DFT results

H2 adsorbed on Mo(110) precovered with 1.1 C6H6 per nm² (1.75 nm² cell) was studied in optB88-vdW//rev-vdW-DF2 (remark: the same calculation in rev-vdW-DF2 missed its lab check on clean surfaces; it may split as it lands; the clean surface's cell may differ in width), where its adsorption energy difference from the bare surface (positive if weaker) equals 0.00 eV.